| Formula | Space group | System | Functional | Remark | Result |
|---|---|---|---|---|---|
| thermal ALD of RuAl on Al-terminated RuAl(100) from [RuCl2(CO)3]2, then AlH3(N(CH3)3) | - | doses: 10 Pa for 2 s then 100 Pa for 10 s, with 5 s purges | a mean-field microkinetic model on r2SCAN+rVV10//rev-vdW-DF2 (worse than guessing on published processes) | this model missed its lab check; growth from the precursor alone may be false; the model has no sink for the precursor's carbon, so any that stays limits growth; some by-products' volatility is assumed; the cycles deposit an excess of the co-reactant's metal, with solid Al2O3 favoured; the co-reactant alone keeps depositing its own metal | net Ru growth per cycle at 400 °C 0.0052 atoms/nm² |
| Ru | P63/mmc | ordered alloy with Mn on 1 of 16 Ru sites, neutral Ru15Mn cell of symmetry P-6m2, in tension along [0001], other stresses relaxed | RPBE | - | tensile stress (true) at 11% extension 32.9 GPa; tensile stress (true) at 12.5% extension 32.3 GPa; tensile stress (true) at 15% extension 31.8 GPa |
| gas-phase formation of SiBrCl3 and HCl from SiCl4 and HBr by protonolysis | - | - | PW6B95-D3(BJ)//ωB97X-D3(BJ) | the same calculation in ωB97M-V missed its lab check on activation energies | activation enthalpy at 298 K relative to the separated reactants on the singlet surface 162.3 kJ mol⁻¹ |
| β-gallium oxide | C2/m | zinc-iron pair (Zn_{Ga}–Fe_{Ga}), charge -1, spin 5/2, on the Ga site with 4 O at a mean 1.84 Å and the Ga site with 6 O at a mean 2.00 Å, about C1 symmetry, nucleus: O with 1 Fe at 1.88 Å, 1 Ga at 1.89 Å and 1 Zn at 1.93 Å, 1.88 Å from the atom with the most spin | DD-PBE0 on HSE06 geometries | - | isotropic ¹⁷O hyperfine constant A_iso -13.8 MHz; axial component of the ¹⁷O hyperfine tensor, (A∥ − A_iso)/2 -2.53 MHz; ¹⁷O quadrupolar coupling constant C_Q 3.25 MHz; Voronoi atomic spin population ρ 0.197 electrons |
| amorphous In-Ga-Zn oxide (In:Ga:Zn = 2:1:3) | - | O atom (bonded to 2 In and 2 Zn; 2.83 Å from the defect) at interstitial H (charge -1; as H on metal; nearest metals Zn at 1.7 Å, Zn at 1.7 Å, Zn at 2.5 Å, Zn at 2.7 Å and In at 3.0 Å) | LAK on r2SCAN geometries | such values missed their lab check; a learned potential made the glass; usually not the lowest form at this charge; includes a lasting rearrangement of the glass; the sign means little, as η is near 1 | NQCC C_Q for ¹⁷O 2.33 MHz |
| ZB gallium arsenide | - | hydrogen-nitrogen pair (H_{i}–N_{As}), net magnetization 0 μB (q = +1), 1 μB (q = 0) | r²SCAN | such energies were too low in their lab check | optical ionization energy (vertical) for electron detrapping from charge 0 0.64 eV; vertical emission energy for recombination of a valence band hole with the defect in charge state 0 0.32 eV |
| Si dangling-bond defect of the Si_2O≡Si type near the interface of HfSiO4 on Si(001) | - | 0.6 Å into the Si from interface 2, the lower (001) face of Si against HfSiO4, total charge -1, reaction: Si-H + H in a bond of the channel → bare Si + H2 | r²SCAN | one path at one site in one model; the bonds that change differ from those named; the same calculation in HSE06 missed its lab check | energy of the initial state relative to the neutral dangling bond alone, H2 in the gas and an electron at the conduction edge of Si -0.54 eV; energy of the transition state relative to the neutral dangling bond alone, H2 in the gas and an electron at the conduction edge of Si 0.65 eV; energy of the final state relative to the neutral dangling bond alone, H2 in the gas and an electron at the conduction edge of Si 0.24 eV |
| surface reaction Al(CH3)3(ads) + CoCl2(ads) → Al(CH3)3Cl(ads) + CoCl(ads) on Co(0001) | - | - | harmonic transition-state theory on r2SCAN+rVV10//rev-vdW-DF2 | the same calculation in rev-vdW-DF2 missed its lab check on barriers; a bond is so stretched that an adsorbate may be little more than its pieces; its magnetic state may differ from rev-vdW-DF2's; only an estimate, as no saddle converged; a reactant or product has no intact minimum | 300 °C reverse rate constant per site at unit coverages, log10(k/s⁻¹) -3.4 |
| the aqueous cleavage of the Si-O bond of Si(CH2Cl)(CH3)2-OSiH3 (a cluster model of a silylated oxide or low-k film) by water (helped by H3PO4) | - | 3 further explicit waters, etchant at 1 mol/L, direct path with no adduct | r2SCAN-D4/SMD//B3LYP-D4 | this method missed its lab check | Gibbs free energy of association of the separated reactants into the reactant complex at 25 °C 19.7 kJ mol⁻¹; transition-state free energy relative to infinitely separated reactants at 25 °C (new Si–O bond forms as old Si–O bond breaks, with 4 H transfers) 102.7 kJ mol⁻¹; Gibbs free energy of the product complex relative to the separated reactants at 25 °C 28.6 kJ mol⁻¹ |
| the reaction cyclo[C(CO)CCHCHCH]* → cyclo[CCCHCHCH]* + CO* on Pt(111) | - | - | optB88-vdW//rev-vdW-DF2 | not checked against measurements | surface reaction energy ΔE, each adsorbate in its own cell 0.08 eV |
| gallium zinc oxide (amorphous, 1 Ga per 5 Zn) | - | Ga atom (bonded to 4 O; 3.12 Å from the defect) at an O vacancy (charge 0; the missing O was bonded to 1 Ga and 2 Zn; nearest metals Ga at 1.5 Å, Zn at 1.5 Å, Zn at 1.8 Å, Ga at 3.1 Å and Zn at 3.2 Å) | r²SCAN | such values missed their lab check; a learned potential made the glass | ⁷¹Ga QCC (C_Q) -10.6 MHz; electric field gradient asymmetry parameter 0.62 |
| MoSi2 (molybdenum disilicide) | I4/mmm | lanthanum at the silicon position | PBEsol on r2SCAN geometries | not checked against measurements; may not be converged with the cell's size | defect formation energy of dissolved La, chemical potentials fixed by bulk La and bulk Si 4.76 eV |